Calculated properties

According to HSE06, C on O's site in wurtzite ZnO (P63mc) (charge +1, spin 3/2, about C3v symmetry, nucleus: Zn with 3 O at 1.93 Å and 1 C at 2.17 Å, 2.17 Å from the atom with the most spin) (remark: this charge is never the stable one; the isotropic part lacks core polarization) has a principal component of A(⁶⁷Zn) with the smallest absolute value of 4.17 MHz, a middle ⁶⁷Zn A-tensor principal value (ordered by magnitude) of -8.22 MHz and a ⁶⁷Zn A-tensor principal value (largest by magnitude) of -8.22 MHz.